Calculated properties

AgGa5Sc3 (#189)
functional: r²SCAN
number of electrons in occupied 3d states per Sc atom: 1.9
E_F-referenced center of mass of the occupied Sc 3d partial DOS: -2.06 eV
number of electrons in occupied 4d states per Ag atom: 9.6
E_F-referenced center of mass of the occupied Ag 4d partial DOS: -6.28 eV
number of electrons in occupied 4s states per Ga atom: 1.1
E_F-referenced center of mass of the occupied Ga 4s partial DOS: -7.38 eV

Ti3SBr6Cl (P3m1)
functional: r2SCAN+U+rVV10
m_h (∥ ab): 11 m_0

BaHf2N3 (Immm)
functional: r²SCAN
E_form: -1.6 eV/atom

C3H7FeN2O2S (#2)
functional: r2SCAN+rVV10
24 component of the elastic stiffness tensor in Voigt notation: 0.9 GPa
25 component of the elastic stiffness tensor in Voigt notation: -2.6 GPa
26 component of the elastic stiffness tensor in Voigt notation: -2.5 GPa
34 component of the elastic stiffness tensor in Voigt notation: 1.6 GPa
35 component of the elastic stiffness tensor in Voigt notation: -0.2 GPa
36 component of the elastic stiffness tensor in Voigt notation: -0.2 GPa

Ca2LiRh3 (#166)
functional: r²SCAN
μ_0M: 0.12 T
spin polarization ratio at the Fermi level: -50 %

CaCu3Ga2Nb2O12 (Pn-3)
functional: r2SCAN+U
shortest Cu–O distance: 1.97 Å
shortest Ga–O distance: 1.98 Å
shortest Nb–O distance: 1.99 Å
shortest Ca–O distance: 2.62 Å

BaCaIn2Pd2 (#164)
functional: r²SCAN
shortest Pd–In distance: 2.79 Å
shortest Ca–Pd distance: 3.12 Å
shortest Ba–In distance: 3.70 Å

Fe4Ni15Ti (#123)
functional: r²SCAN
free-carrier plasma frequency: 3.82 eV
root-mean-square Fermi velocity: 3.20 ×10⁵ m/s
product of resistivity and mean free path: 14.9 ×10⁻¹⁶ Ω m²
ħω_p,min: 2.86 eV
plasma frequency along the direction where it is highest: 4.22 eV
ρλ product along the best axis: 12.3 ×10⁻¹⁶ Ω m²

Fe3Cu (Cmmm)
functional: r²SCAN
reflection dip wavelength λ_dip: 390 nm
reflectance at the dip minimum: 47 %

Br2HgK2N2O12 (#58)
functional: r²SCAN
E_hull: 141 meV atom⁻¹
energy of cohesion: 3.07 eV/atom
density ρ: 3.81 g/cm^3
energy of formation including the spin-orbit interaction: -0.512 eV/atom

AuPd5Sb (#123)
functional: r²SCAN
lightness (L*): 80
CIELAB a* (+ red, − green): 4
CIE 1976 b* coordinate: 1
CIELAB chroma C*: 4

NiTaZn (#189)
functional: r²SCAN
bulk resistivity times mean free path along the axis where the product is largest: 53.2 ×10⁻¹⁶ Ω m²